compound	symmetry	system	theory	longitudinal modulus CL as entered in AMSET [GPa]
Cd2SiS4	I-42m, No. 121	-	strained cells' stresses (r2SCAN)	58
CdP2	I4122	-	strained cells' stresses (r2SCAN+rVV10)	95
natisite-type Li2TiSiO5	-	-	strained cells' stresses (r2SCAN+U)	205
GaAlSb2	I-42d, No. 122	temperature: 900, bands: hse06, carriers: electrons, doping: 19	strained cells' stresses (r2SCAN)	100
BaSr3Bi2O	I4mm, No. 107	temperature: 600, bands: hse06, carriers: electrons, doping: 19	strained cells' stresses (r2SCAN+rVV10)	72
In5P3S3	Cm, No. 8	temperature: 900, bands: hse06, carriers: electrons, doping: 19	strained cells' stresses (r2SCAN)	72
wurtz-stannite Cu2HgSiS4	-	-	strained cells' stresses (r2SCAN+rVV10)	123
WTeSe	P-3m1, No. 164	temperature: 900, carriers: electrons, doping: 19	strained cells' stresses (r2SCAN+rVV10)	74
tetradymite-type Bi2Te2Se	R-3m	temperature: 300, bands: hse06, carriers: holes, doping: 19	strained cells' stresses (r2SCAN+D4)	50
Ga4SnSb2Te	I-4	temperature: 600, bands: hse06, carriers: electrons, doping: 19	strained cells' stresses (r2SCAN+rVV10)	92
Ga2SiTe	I-42d, No. 122	-	strained cells' stresses (r2SCAN+rVV10)	107
BaTe3O7	P21/c, No. 14	-	strained cells' stresses (r2SCAN)	64
K8As2Te	R-3m, No. 166	temperature: 600, bands: hse06, carriers: electrons, doping: 19	strained cells' stresses (r2SCAN+rVV10)	26
CsBi5S8	C2/m, No. 12	-	strained cells' stresses (r2SCAN+rVV10)	56
CuZn2AlTe4	I-42m, No. 121	-	strained cells' stresses (r2SCAN)	88
NaBeSb	P63/mmc	-	strained cells' stresses (r2SCAN+rVV10)	76
SrCa4O5	I4/m, No. 87	temperature: 300, carriers: electrons, doping: 19	DFT-r2SCAN	211
chalcopyrite CdSiAs2	-	-	strained cells' stresses (r2SCAN)	115
BeZnSi2P4	I-4	-	strained cells' stresses (r2SCAN)	187
La3AgSnS7	P63, No. 173	temperature: 900, carriers: electrons, doping: 19	strained cells' stresses (r2SCAN+rVV10)	106
BiSiTe3	P-31m, No. 162	-	strained cells' stresses (r2SCAN+rVV10)	40
K2SrMgSb2	Pmc21	-	strained cells' stresses (r2SCAN+rVV10)	48
Sc2UO6	P42/mnm, No. 136	-	strained cells' stresses (r2SCAN)	266
Cd4BeS5	I-4, No. 82	-	strained cells' stresses (r2SCAN+rVV10)	99